| Formula | Case | Theory | Remark | Mean bond length in cation layer 1 (counted from the face with the higher vacuum level) [Å] | Mean bond length in cation layer 2 (counted from the face with the higher vacuum level) [Å] | Mean bond length in cation layer 3 (counted from the face with the higher vacuum level) [Å] | Mean bond length in cation layer 4 (counted from the face with the higher vacuum level) [Å] | Mean bond length in cation layer 5 (counted from the face with the higher vacuum level) [Å] | Mean bond length in cation layer 6 (counted from the face with the higher vacuum level) [Å] |
|---|---|---|---|---|---|---|---|---|---|
| unsupported (112) nanosheet comprising 8 cationic layers of t-Hf0.5Zr0.5O2 (P42/nmc) | indexed using lattice parameters 3.6, 3.6 and 5.2 Å, alternating planes of hafnium and zirconium, uptake of 1 HCl per 37 Å² cell on each face | r²SCAN+rVV10 | not checked against measurements; it may have no barrier to the lower form; sensitive to the arrangement of H; only metastable | 2.124 | 2.106 | 2.160 | 2.142 | 2.139 | 2.175 |